Computed values

| Crystal | Space group | System | Functional | Remark | Pair binding energy (negative = bound) [eV] |
|---|---|---|---|---|---|
| trigonal Si35C33O2 | P3, #143 | far pair | HSE06 | doubtful: it includes the strain energy of another functional's geometry | 0.770 |